Calculated properties

r2SCAN+rVV10 run on a rearranged form of fluorinated monoclinic ZrO2(-111), with F, after adsorbing 3.0 HF per nm², 1.33 nm² cell (remark: a rebuilt layer, which a real surface needn't reach; from a provisional projection) finished: ⟨ICOHP⟩ of intact F–Zr back bonds, before modification, surface F sites taking up 1 added H = -2.84 eV, ⟨ICOHP⟩ of intact F–Zr backbonds, after modification, surface F with 1 added H = -3.37 eV
harmonic transition-state theory on rev-vdW-DF2 run on H-elimination step cyclo[C(CH2CH3)(SiH2)CHCHCHCH]* → cyclo[C(CH2CH3)(SiH)CHCHCHCH]* + H* on a NiSi(111) slab with Ni/Si termination (remark: this method missed its lab check on barriers; the surface itself rearranges; a lower path, on which other bonds change too, may exist; the barrier may be too low, as DFT didn't follow the whole path) finished: lg(k_fwd/s⁻¹) at 200 °C = 10.7, lg(k_fwd/s⁻¹) at 300 °C = 11.1, lg(k_fwd/s⁻¹) at 400 °C = 11.4, log10 of the reverse rate constant in s⁻¹ at 300 °C, per site at unit coverages = 4.8
PBE0-D3(BJ)/SMD//B3LYP-D4 with 12 explicit outer waters run on aqueous half-reaction [RuO3(OH)(H2O)]⁻ + H2O + 2 H⁺ + 2 e⁻ ⇌ [Ru(OH)5(H2O)]⁻ (remark: the method's mean absolute error on like measurements is 0.19 V) finished: standard electrode potential relative to the standard hydrogen electrode (SHE) = 1.06 V
RPBE run on Rh (Fm-3m), Ge on Rh's site next to a vacancy of Rh, in the lowest form on its migration path (remark: the same calculation in PBEsol missed its lab check) finished: algebraically smallest eigenvalue of Pij, the elastic dipole tensor (positive if the crystal expands) = -6.8 eV, second-largest principal component of the elastic dipole tensor (positive if the defect expands the lattice) = -6.4 eV, largest eigenvalue of the defect force-dipole tensor (positive when the defect expands the lattice) = -6.2 eV
ωB97X-D3(BJ) run on reactant complex of the gas-phase reaction CoCp(CO) + Si(OH)(OSiH3)3 → CoH(OSi(OSiH3)3)Cp(CO), triplet; second reactant: a molecular model of a lone silanol; surface modeled: silica finished: interatomic distance R(H-O) for the bond cleaved during the reaction = 0.96 angstrom, MBO(H–O) for the bond broken during the reaction = 0.92, Co-H bond distance (bond that forms during the reaction) = 2.82 angstrom, cobalt-hydrogen bond order from Mayer analysis for the bond that the reaction forms = 0.00, Co-O bond distance (bond that forms during the reaction) = 2.38 angstrom, cobalt-oxygen bond order from Mayer analysis for the bond that the reaction forms = 0.12
rev-vdW-DF2 run on H loss from cyclo[CH2CH2CH2CH2CH2CH2CH2CH]* to the surface, giving cyclo[CH2CH2CH2CH2CH2CH2CHCH]* + H*, on Ir(111) finished: d(C–H) at the transition state for the bond being cleaved = 1.48 angstrom, rigid-slab imaginary frequency at the first-order saddle point, given as a positive number = 652 cm⁻¹, Q_ads^TS (Bader, net) = 0.06 e, ZPE correction to Ea,fwd = -0.07 eV
ωB97M-V/C-PCM//B3LYP-D4 run on the aqueous cleavage of the Si-N bond of Si(NH2)3-N(SiH3)2 (a cluster model of silicon nitride) by OH⁻, 3 further explicit waters, etchant at 1 mol/L, associative path (remark: this method missed its lab check; the change with temperature is unreliable; ωB97M-V's Si-N barriers are far below those from measured etch rates) finished: log₁₀(k_TST/s⁻¹) per bond (80 °C, [etchant] = 1 M) = 1.7
rev-vdW-DF2//r2SCAN+rVV10 run on AlN(0001) surface with three quarters of its outermost Al atoms capped by OH and the remainder by H2O, etch step *Al + *OH + HBr(g) → *Al-Br + H2O(g) (HBr turning OH into H2O), 1.00 nm² supercell (remark: not checked against measurements; a higher saddle may lie on the way; other bonds change too; the polar slab has an unscreened field; the saddle covers only a later part of the step; the saddle may be that of another motion; the surface is metastable, as it has a lower form) finished: activation energy relative to the start of the reaction path = 0.33 eV, ΔETS vs. isolated reactants = -0.44 eV, overall barrier height (greatest energy of any state above any preceding one, desorption steps included) = 0.52 eV
transition-state theory on ωB97M-V//PBE0-D3(BJ) run on gas-phase reaction Ti(MeCp)(OtBu)3 → Ti(MeCp)(OH)(OtBu)2 + Me2C=CH2 (remark: not checked against measurements) finished: log10 of the high-pressure-limit rate constant in s⁻¹ at 200 °C = -11.9, log10 of the high-pressure-limit rate constant in s⁻¹ at 300 °C = -7.4, log10 of the high-pressure-limit rate constant in s⁻¹ at 400 °C = -4.3
transition-state theory on rev-vdW-DF2//r2SCAN+rVV10 run on bare (110) face of tungsten, reaction HfCp(OMe)3 → C8H13HfO3* + H* (by C-H scission; HfCp(OMe)3 = (cyclopentadienyl)trimethoxohafnium) at a full inhibitor layer of aniline (bound by aniline → C6H6N* + ½ H2; 2.0 per nm²), less one molecule per cell,, 1.48 nm² surface unit cell, gas-phase pressure of 10 Pa (remark: not checked against measurements; with estimated vibrations) finished: base-10 logarithm of the per-site net rate in s⁻¹ at 150 °C, assuming no competing reactions = 4.1, base-10 logarithm of the per-site net rate in s⁻¹ at 250 °C, assuming no competing reactions = 4.1, base-10 logarithm of the per-site net rate in s⁻¹ at 350 °C, assuming no competing reactions = 4.1
ωB97M-V without VV10//ωB97X-D3(BJ) run on gaseous ZrCp2Me, name: bis(cyclopentadienyl)(methyl)zirconium finished: permanent dipole moment = 1.74 D
DFT (r2SCAN) run on a-InGaZnO4 obtained at a quenching rate of 270 K ps⁻¹, Ga atom (bonded to 4 O; 2.89 Å from the defect) at an O vacancy (charge +2; the missing O was bonded to 1 In, 1 Ga and 1 Zn; nearest metals In at 2.6 Å, Zn at 2.7 Å, Zn at 2.8 Å, Ga at 2.9 Å and In at 3.1 Å) (remark: not checked against measurements; a learned potential made the glass; includes a lasting rearrangement of the glass; without the cell's charged background, about 0.2 eV higher per unit of positive charge; with the core hole its sign may differ) finished: initial-state Ga 1s core-level binding energy shift relative to the Ga average in the defect-free film = 0.12 eV, ΔEB(Ga 1s, initial state) with respect to the same site in the defect-free cell = 0.31 eV